According to PET-OMat-S (machine-learned potential), tetragonal ZnIn₂SnAs₄ (I4̄2m) has a min. optical phonon freq. at Γ (imag. as negative) of 54.14 cm⁻¹.
At the DFT-HSE06 level, TaZn5 (P-62m) shows an E_form of 0.19 eV atom⁻¹.
According to SOGGA, tetragonal Ag₂ScSn (P4/mmm) has a Debye temperature from elastic constants of 269.8 K.
According to DFT-r2SCAN, monoclinic Mg₄ZnCdO₆ (C2/m) has an average distance from Cd to its 6 nearest neighbors of 2.268 Å and an average distance from Zn to its 6 nearest neighbors of 2.157 Å.